Formula  Case  Functional  Remark  log₁₀ of the forward rate constant k$_f$ (s⁻¹) at 200 °C  log₁₀ of the forward rate constant k$_f$ (s⁻¹) at 300 °C  log₁₀ of the forward rate constant k$_f$ (s⁻¹) at 400 °C
reaction Rh(EtCp)(CO)2* → Rh(EtCp)(CO)* + CO* on Rh(111) precovered with 7.6 CO per nm²  surface cell area 1.57 nm²  harmonic transition-state theory on rev-vdW-DF2  this method missed its lab check on clean surfaces' barriers; may be too fast, as any rise to the separated fragments isn't counted  12.3  12.4  12.5
Cl transfer from adsorbed SiCl$_3$N(CH$_3$)$_2$ to the Mo/Si-terminated tetragonal MoSi$_2$(110) surface to give SiCl$_2$N(CH$_3$)$_2$* and Cl*  -  harmonic transition-state theory on RPBE//rev-vdW-DF2  no saddle was found on the path; the reactant is unbound in this method, so this means little  13.0  13.1  13.1
the reaction HCOOH* → HCO* + OH* on Ru(10-15) precovered with 8.9 CO per nm²  1.35 nm² cell  harmonic transition-state theory on RPBE//rev-vdW-DF2  the layer rearranges into a higher form than its reference, and a lower one may exist; the barrier may be too high, as the path starts above the reactants' lowest state; the search may have missed a lower arrangement of the layer; the reactant is unbound in this method, so this means little  -2.9  -0.3  1.6
reaction MoCp(CO)2* → Mo(CO)2* + (Cp)* on Mo(110) precovered with 11.4 O per nm²  surface cell area 1.75 nm²  harmonic transition-state theory on r2SCAN+rVV10//rev-vdW-DF2  the same calculation in rev-vdW-DF2 missed its lab check on clean surfaces' barriers; the layer has a lower arrangement that the search missed; the barrier may be far too high, as the path may not begin at the reactant's lowest pose; the surface itself rearranges; the layer rearranges into a higher form than its reference, and a lower one may exist; the saddle is mainly another motion than the bond's breaking  -22.0  -15.6  -11.1